1. fluorite calcium difluoride, substitutional Ta impurity at the Ca site: HSE06 (remark: this charge state isn't settled) distance from the Ta atom to its nearest neighbour, F (charge -1) 2.05 Å, displacement of the Ta atom from the lattice site (charge -1) 0.66 Å, distance from the Ta atom to its nearest neighbour, F (charge -2) 2.08 Å, displacement of the Ta atom from the lattice site (charge -2) 0.91 Å, distance from the Ta atom to its nearest neighbour, F (charge -3) 2.25 Å, displacement of the Ta atom from the lattice site (charge -3) 0.49 Å